Computed values

DFT-r2SCAN gives a defect pair of calcium on the aluminum site and magnesium on the aluminum site in alpha-Al2O3 (lowest-energy configuration for each charge state) (remark: the supercell may bias an open shell's anisotropy; not checked against measurements) a dE_f/dε_∥ ((001) biaxial strain, tension positive, charge state -1, EF = E_VBM) of -554 meV/%, a strain derivative of the defect formation energy for uniaxial stress along [100] (tensile strain positive), charge state -1, EF at the VBM, minimum over defect orientations of -236 meV/% and an upper limit over orientations of the formation energy vs. tensile strain slope, uniaxial stress along [100], charge -1, Fermi energy at the valence band edge of -169 meV/%.
DD-r2SCAN gives a defect pair of carbon on the oxygen site and strontium on the hafnium site in ferroelectric orthorhombic HfO2 (lowest-energy configuration for each charge state) (remark: the supercell may bias an open shell's anisotropy; not checked against measurements) a dE_f/dε_∥ ((001) biaxial strain, tension positive, charge state -1, EF = E_VBM) of -257 meV/% and a slope of defect formation energy vs. tensile strain, uniaxial stress along [100], charge -1, Fermi level at the valence band edge of -84 meV/%.